{"compound": "gallium(III) nitride", "system": "Rh at the Ga position (Rh_Ga), charge -1, spin 3/2, about C3v symmetry, nucleus: Ga with 4 N at 1.93 to 1.95 Å, 6.38 Å from the atom with the most spin, mean of 6 alike", "method": "hybrid DFT (HSE06)", "remark": "the sign means little, as η is near 1", "quadrupole coupling eQVzz/h of ⁶⁹Ga [MHz]": -3.90, "field-gradient asymmetry η": 0.99}
{"compound": "lone Sn adatom on otherwise adsorbate-free α-Al2O3(0001)", "method": "transition-state theory on HSE06//r2SCAN+rVV10 with r2SCAN+rVV10's prefactor", "remark": "the same calculation in r2SCAN+rVV10 missed its lab check on barriers", "rate per path of hopping in the easiest direction (25 °C) [s⁻¹]": 8.6e+06, "rate per path of hopping in the easiest direction (100 °C) [s⁻¹]": 9.6e+07, "rate per path of hopping in the easiest direction (250 °C) [s⁻¹]": 1.5e+09, "rate per path of hopping in the easiest direction (400 °C) [s⁻¹]": 6.8e+09}
{"compound": "AlP (F-43m) with Te on 6.25% of the P sites (1.5×10²¹ cm⁻³)", "system": "periodic array of neutral dopants, at the undoped r2SCAN lattice, no spin-orbit coupling", "method": "DFT (r2SCAN)", "remark": "the same calculation in HSE06 missed its lab check", "calculated change in the band gap (undoped host with as many electrons in jellium) [eV]": -0.021, "optical effective mass (undoped host with as many electrons in jellium) [m_e]": 0.455, "unscreened plasma energy (undoped host with as many electrons in jellium) [eV]": 2.15}
{"compound": "amorphous In-Ga-Zn oxide (In:Ga:Zn = 3:2:1)", "system": "In atom (bonded to 6 O; 3.90 Å from the defect) at an O vacancy (charge 0; the missing O was bonded to 1 In, 1 Ga and 2 Zn; nearest metals Ga at 1.7 Å, Zn at 2.0 Å, In at 2.4 Å, Zn at 2.5 Å and Ga at 3.2 Å)", "method": "DFT (r2SCAN)", "remark": "not checked against measurements; a learned potential made the glass; with the core hole its sign may differ", "initial-state In 1s binding-energy shift (relative to its element's mean in the defect-free film) [eV]": -0.08, "initial-state In 1s binding-energy shift (relative to the same atom without the defect) [eV]": -0.04}
{"compound": "O vacancy decorated with 2 H atoms near the amorphous ZrO2/amorphous SiO2 interface", "system": "at a depth of 1.2 Å in amorphous ZrO2 from interface 1", "method": "hybrid DFT (HSE06)", "remark": "one site in one model; not checked against measurements", "binding energy (positive if bound) relative to 2 free H atoms (charge +1 before and after) [eV]": 4.77, "binding energy (positive if bound) relative to 2 free H atoms (charge 0 before and after) [eV]": 5.83, "binding energy (positive if bound) relative to 2 free H atoms (Fermi level at the CBM of amorphous ZrO2) [eV]": 5.83}
{"compound": "Si0.5Ge0.5(100)-(2×1), with one H on each dimer atom", "system": "reaction Si-H* + InMe3 → Si-InMe2* + CH4 (ligand exchange on a hydrogen-ended surface), 1.22 nm² cell", "method": "transition-state theory on HSE06-D3(BJ)//r2SCAN+rVV10", "remark": "not checked against measurements; one random arrangement of the alloy", "log10 of the rate constant of crossing the barrier in s⁻¹ (from the adsorbed state, 300 °C)": 3.2, "log10 of the rate constant of crossing the barrier in s⁻¹ (from the adsorbed state, 400 °C)": 4.6}
{"compound": "amorphous In-Zn oxide (In:Zn = 1:1)", "system": "In atom (bonded to 6 O; 2.72 Å from the defect) at interstitial H (charge -1; as a hydroxyl; nearest metals In at 2.6 Å, In at 2.7 Å, In at 3.2 Å, In at 3.2 Å and In at 3.4 Å)", "method": "LAK on r2SCAN geometries", "remark": "such values missed their lab check, which had only other elements; a learned potential made the glass; it may ionize in a larger cell; metals trap two of the electrons, and in HSE06 such forms are almost never as stable as charge +1", "quadrupole coupling C_Q of ¹¹⁵In [MHz]": -174}
{"compound": "cubic ordered Mg0.75Cd0.25Te", "space_group": "P-43m", "system": "Y at the Cd position (Y_Cd), ordered alloy, under the most favorable growth conditions for the defect, Δμ_Y = -2.67 eV and Δμ_Cd = 0 eV relative to the elemental phases", "method": "r2SCAN+rVV10 with HSE06 band edges", "remark": "not checked against measurements", "formation energy with Fermi level at valence band top (charge +1) [eV]": -0.40, "formation energy with Fermi level at valence band top (charge -1) [eV]": 5.28, "formation energy with Fermi level in mid gap [eV]": 0.98}